harmonic transition-state theory on r2SCAN+rVV10//rev-vdW-DF2 gives CCHCHCHCHO(a) → CCHCHCHCO(a) + H(a) on the Ni(111) facet (remark: the same calculation in rev-vdW-DF2 missed its lab check on barriers) a log10 of the forward rate constant in s⁻¹ (200 °C) of 7.6, a log10 of the forward rate constant in s⁻¹ (300 °C) of 8.7, a log10 of the forward rate constant in s⁻¹ (400 °C) of 9.4 and a log10 of the backward rate constant in s⁻¹ (300 °C, per site at unit coverages) of 5.8.
HSE06 (partly with r2SCAN force constants) + T-matrix and Boltzmann transport predicts that a F interstitial defect ($\mathrm{F_{i}}$) in bixbyite In$_2$O$_3$ (charge state -1, free-carrier scattering neglected) (remark: the same calculation in r2SCAN missed its lab check on dopants that give free carriers; the defect's scattering is probably a little low) has a lattice thermal conductivity at 300 K (1e17 defects/cm³) of 12.8 W/(m K), a lattice thermal conductivity at 300 K (1e18 defects/cm³) of 12.7 W/(m K), a lattice thermal conductivity at 300 K (1e19 defects/cm³) of 12.7 W/(m K), a lattice thermal conductivity at 300 K (1e20 defects/cm³) of 12.0 W/(m K) and a lattice thermal conductivity at 300 K (1e21 defects/cm³) of 8.76 W/(m K).
a collision-limit estimate on ωB97M-V//PBE0-D3(BJ) predicts that the gas-phase reaction SiF3(Me-amd) → SiF3 + Me-amd (Me-amd: N,N'-dimethylacetamidinato) (remark: not checked against measurements) has a log10 of an upper bound on the high-pressure rate constant in s⁻¹ (200 °C) of -31.4, a log10 of an upper bound on the high-pressure rate constant in s⁻¹ (300 °C) of -22.5 and a log10 of an upper bound on the high-pressure rate constant in s⁻¹ (400 °C) of -16.2.
HISS gives Si-site As ($\mathrm{As_{Si}}$) in β-Si$_3$N$_4$ (net spin moment: 0 μB for charge -1, 1 μB for charge -2) (remark: it has rearranged away from the named sites; one charge is never the lowest (negative U); the carrier changes its orbital on the way; such barriers missed their lab check, and real ones can be far lower) a Marcus capture barrier (electron capture at charge -1) of 0.08 eV and a Marcus capture barrier (hole capture at charge -2) of 2.07 eV.
HSE06 predicts that a Si vacancy defect ($\mathrm{Vac_{Si}}$) in low quartz (SiO$_2$) (charge -3, spin 1/2, about C1 symmetry, nucleus: O with 2 Si at 1.59 to 1.65 Å, 4.97 Å from the atom with the most spin) (remark: HSE06, which gave the structure, may spread the hole too far) has a net p spin on the atom (in its PAW sphere) of 0.009 electrons.
r2SCAN+rVV10 gives the reaction [C4H10O3P]H* + Hf(NMe2)4 → [C4H10O3P]Hf(NMe2)3* + HNMe2 (Hf(NMe2)4 = tetrakis(dimethylamido)hafnium) at a full inhibitor layer of butylphosphonic acid (bound by BuPO3H2 → PC4H10O3* + ½ H2; 5.4 per nm²), less one molecule per cell, on clean (110) surface of tungsten (1.48 nm² surface unit cell) (remark: not checked against measurements; the reference layer relaxed to a lower form) a transition-state energy (relative to the separated reactants) of 0.76 eV and an activation barrier (from the adsorbed state) of 1.48 eV.
r2SCAN ΔSCF predicts that Hf-site Si ($\mathrm{Si_{Hf}}$) in ordered Hf$_{0.5}$Zr$_{0.5}$O$_2$ (Pc, #7) (polar orthorhombic phase, Hf and Zr in alternate (001) planes, charge 0, atom: O with 1 Si at 1.71 Å, 2 Zr at 2.17 to 2.37 Å and 1 Hf at 2.22 Å, 1.7 Å from the defect) (remark: such values missed their lab check) has a core-level O 1s binding-energy shift (relative to the same site in the perfect crystal) of 1.65 eV, a core-level O 1s binding-energy shift (relative to the mean over O's sites in the perfect crystal) of 1.43 eV, an initial-state part of the O 1s shift (relative to the same site in the perfect crystal) of 1.14 eV and a final-state (screening) part of the O 1s shift (relative to the same site in the perfect crystal) of 0.51 eV.
HSE06//r2SCAN+rVV10 predicts that hydroxylated wurtzite ZnO(0001), with 5.6 bridging OH per nm², after replacing 3.7 OH per nm² by Cl (1.08 nm² cell) (remark: the polar slab has an unscreened field) has a shift of the vacuum level from the unmodified surface (against the potential deep in the slab) of 2.46 eV.
LAK on r2SCAN geometries predicts that a Ga atom (bonded to 4 O; 2.73 Å from the defect) at interstitial H (charge +1; as a hydroxyl; nearest metals In at 2.5 Å, In at 2.7 Å, In at 2.7 Å, Zn at 2.7 Å and Ga at 2.7 Å) in InGaZnO$_4$ quenched into the amorphous state at 3 K ps⁻¹ (remark: such values missed their lab check; a learned potential made the glass) has a quadrupole coupling C_Q of ⁷¹Ga of 13.6 MHz.
LAK on r2SCAN geometries predicts that an O atom (bonded to 4 In; 3.34 Å from the defect) at an O vacancy (charge 0; the missing O was bonded to 4 In; nearest metals In at 1.9 Å, In at 2.0 Å, In at 2.6 Å, In at 2.6 Å and In at 3.6 Å) in amorphous In-Ga-Zn oxide (In:Ga:Zn = 3:1:1) (remark: such values missed their lab check; a learned potential made the glass) has a quadrupole coupling C_Q of ¹⁷O of 2.52 MHz.
transition-state theory on r2SCAN+rVV10 gives a single Cu adatom on one layer of pseudomorphic Mo on Ru(0001) (remark: not checked against measurements; the added element's arrangement is assumed; only a scale, as the barrier is under 3 kT) a rate per path of hopping in the easiest direction (100 °C) of 1.6e+11 s⁻¹, a rate per path of hopping in the easiest direction (250 °C) of 3.2e+11 s⁻¹ and a rate per path of hopping in the easiest direction (400 °C) of 4.7e+11 s⁻¹.
r2SCAN+rVV10 predicts that acetic acid adsorbed on bare θ-TaN(0001), ending in Ta (coverage 1.12 × 10¹⁴ cm⁻², molecular state) (remark: this method missed its lab check; the surface is metastable, as it has a lower form; at best metastable, as a reacted form is lower in r2SCAN+rVV10) has an adsorption energy (negative if bound) of -2.85 eV.
r2SCAN+rVV10 gives the reaction O-H* + MoO2Cl2 → O-MoO2Cl* + HCl at a full inhibitor layer of bis(dimethylamino)dimethylsilane (bound by SiMe2(NMe2)2 + H* → SiC4H12N* + C2H7N; 2.3 per nm²) on hydroxylated monoclinic ZrO2(-111), with 4.5 bridging OH per nm² (1.33 nm² cell) (remark: not checked against measurements; an unconfirmed saddle; the reference layer relaxed to a lower form) a transition-state energy (relative to the separated reactants) of 1.41 eV, an activation barrier (from the adsorbed state) of 1.76 eV and a shift of the transition-state energy by the inhibitor (inhibited less uninhibited surface, each at its best site) of 3.58 eV.
ωB97M-V/SMD//B3LYP-D4 with no outer waters gives [TiO(C$_3$H$_4$O$_4$)(H$_2$O)$_4$]²⁺(aq) (distorted octahedral, singlet, ligand bound by 1 carboxyl O, protonated at carboxyl O ×2; ligand, in any protonation state: malonate) a HOMO energy of -11.566 eV, a LUMO energy (may be a diffuse state) of -0.136 eV, a continuum solvation energy of -884.5 kJ/mol and a dipole moment (about the center of mass) of 5.24 D.
r2SCAN ΔSCF on r2SCAN+rVV10 geometries gives a C atom (bonded to 3 H and Hf, and to 3 Mo of the surface) of intact adsorbed HfCp2Me2 on pristine molybdenum (110) substrate (adsorbate coverage of 0.89 per nm²) (remark: not checked against measurements; partly dissociated, with a bond stretched by over 18%; at best metastable, as a reacted form is lower) a core-level C 1s binding-energy shift (relative to C bonded to 3 H and Hf in gaseous HfCp2Me2, after adding the adsorbate-free surface's work function) of 1.14 eV, an initial-state part of the C 1s shift (relative to C bonded to 3 H and Hf in gaseous HfCp2Me2, after adding the adsorbate-free surface's work function) of 3.96 eV and a final-state (screening) part of the C 1s shift (relative to C bonded to 3 H and Hf in gaseous HfCp2Me2, after adding the adsorbate-free surface's work function) of -2.82 eV.
DD-RSH-CAM gives Au on Si's site in 4H-SiC (P63mc) (on the 2b site with 4 C neighbours at a mean 1.89 Å) (remark: spin-orbit coupling matters here, and is left out; less sure for a partly filled d or f shell) a transition level above valence band (+1/0) of 0.63 eV, a transition level below conduction band (+1/0) of 2.70 eV, a transition level above valence band (0/-1) of 1.71 eV, a transition level below conduction band (0/-1) of 1.63 eV, a transition level above valence band (-1/-2) of 2.34 eV and a transition level below conduction band (-1/-2) of 1.00 eV.